tetragonal Ni4Pd3Fe (I4/mmm, No. 139) | r2SCAN | near-Fermi-level density of states (DOS, window half-width ≈ 0.4 eV) 0.780 states/eV per atom | spin polarization P close to the Fermi level -62.49 % | maximum site-projected spin moment 3.327 μ_B
cubic Cu4AuU (F-43m, No. 216), copper-site zinc, dopant: Zn, 25% | PBEsol (remark: not the ground state; doubtful) | near-Fermi-level density of states (DOS, window half-width ≈ 0.4 eV) 1.210 states/eV per atom | total magnetic moment per cell 2.016 μ_B | maximum site-projected spin moment 1.882 μ_B
La2Pd3AuP4 (P-4m2), neutral P-on-Au antisite, 40-atom cell | vdW-DF3-opt2 | near-Fermi-level density of states (DOS, window half-width ≈ 0.4 eV) 0.354 states/eV per atom
tetragonal InPd14Zr (P4/mmm, No. 123), neutral indium on the palladium site (site 3 of 5), supercell of 32 atoms | HSE06 | near-Fermi-level density of states (DOS, window half-width ≈ 0.4 eV) 0.521 states/eV per atom
tetragonal Ni2HfSi2 (I4/mmm, No. 139), silicon-site palladium, dopant: Pd, 10% | SG4 | near-Fermi-level density of states (DOS, window half-width ≈ 0.4 eV) 0.609 states/eV per atom
tetragonal AuRh3Y4 (P4/mmm, No. 123), yttrium-site lutetium (13-fold site), substituted fraction x = 1/16 | r2SCAN | near-Fermi-level density of states (DOS, window half-width ≈ 0.4 eV) 0.524 states/eV per atom
cubic Sn2Ni (Fm-3m, No. 225), neutral tin on the nickel site, supercell of 24 atoms | HSE06 (remark: doubtful) | near-Fermi-level density of states (DOS, window half-width ≈ 0.4 eV) 0.401 states/eV per atom
tetragonal Cu2NiPt (I4/mmm, No. 139), nickel-site rhodium, substituted fraction x = 1/8 | vdW-DF-C09 | near-Fermi-level density of states (DOS, window half-width ≈ 0.4 eV) 1.381 states/eV per atom | spin polarization P close to the Fermi level -10.63 % | total magnetic moment per cell 1.882 μ_B | maximum site-projected spin moment 0.210 μ_B
trigonal NbTaCAs (P-3m1, No. 164), arsenic-site germanium, substituted fraction x = 1/8 | r2SCAN+SOC | near-Fermi-level density of states (DOS, window half-width ≈ 0.4 eV) 0.308 states/eV per atom
cubic In4Ag9 (P-43m, No. 215), neutral silver on the indium site (9-fold site), supercell of 52 atoms | HSE06 | near-Fermi-level density of states (DOS, window half-width ≈ 0.4 eV) 0.178 states/eV per atom
4Hc-TaSe2 (P63mc), Ge substituting for Se (site 2 of 4), 12.5% Ge | optB88-vdW | near-Fermi-level density of states (DOS, window half-width ≈ 0.4 eV) 0.624 states/eV per atom
A15 Nb3Pt (Pm-3n) | r2SCAN+D3(BJ)-ATM | near-Fermi-level density of states (DOS, window half-width ≈ 0.4 eV) 1.050 states/eV per atom
AlTi2C MAX phase (P63/mmc, No. 194) | TM | near-Fermi-level density of states (DOS, window half-width ≈ 0.4 eV) 0.384 states/eV per atom
monoclinic Zr6C3N2 (C2/m, No. 12), neutral nitrogen-site vacancy, supercell of 33 atoms | OFR2 | near-Fermi-level density of states (DOS, window half-width ≈ 0.4 eV) 0.311 states/eV per atom
tetragonal SnIn4Ni15 (P4/mmm, No. 123) | PBEsol | near-Fermi-level density of states (DOS, window half-width ≈ 0.4 eV) 1.118 states/eV per atom | spin polarization P close to the Fermi level -22.71 % | VRH shear modulus G 74.68 GPa | Young's modulus E in the Hill approximation 197.0 GPa | elastic tensor component C11 238.6 GPa | elastic tensor component C12 153.2 GPa
Mn2FePdNi8 (Amm2), neutral Ni vacancy (site 3 of 5), 24-atom cell | HSE06 (remark: doubtful: the cells may be in different spin or electronic states, so their differences needn't come from the stated change) | near-Fermi-level density of states (DOS, window half-width ≈ 0.4 eV) 0.261 states/eV per atom | spin polarization P close to the Fermi level -15.92 % | total magnetic moment per cell 34.95 μ_B | maximum site-projected spin moment 4.067 μ_B